Computed values

r²SCAN+rVV10 run on alpha-cristobalite SiO2 (101) surface carrying 4.9 × 10¹⁴ single silanols/cm², band of the bend of OH bonded to Si (the highest in wavenumber of 3 such; one mode per cell) at the reacting site after the step O-H* + SiPh(OMe)3 → O-SiPh(OMe)2* + MeOH, 1.6 nm² cell (remark: the product may have lower forms) finished: share of the assigned vibration in the band = 79 %